Simulation summary

DD-PBE0 on HSE06 geometries predicts that the complex formed by a calcium-for-hafnium substitution and a copper interstitial in m-HfO2 (charge +2, spin 1/2, about C1 symmetry, nucleus: Hf with 7 O at 2.04 to 2.23 Å, 2.1 Å from the atom with the most spin) (remark: the isotropic part lacks core polarization) has an A_iso(¹⁷⁷Hf) of -13.9 MHz and a dipolar ¹⁷⁷Hf hyperfine coupling constant T (A∥ = a_iso + 2T) of -0.58 MHz.